| compound | symmetry | system | functional | remark | result |
|---|---|---|---|---|---|
| SnGeTe2 | P4/mmm | biaxially strained by +3% in the (001) plane | DFT (PBE) | - | mean atomic volume 31.9 Å³ per atom |
| TiTaNbC3 | P3m1 | - | DFT (LDA) | - | density of states within about 0.2 eV of the Fermi energy 0.319 states/eV per atom |
| Zr3N2O3 | Cmcm | - | r2SCAN+rVV10 | - | theoretical band gap 3.31 eV |
| CuCd | Pm-3m | +1.5% biaxial strain in the (001) plane | PET-OMat-S (machine-learned potential) | without LO-TO splitting | highest Γ-point phonon frequency 154 cm^-1 |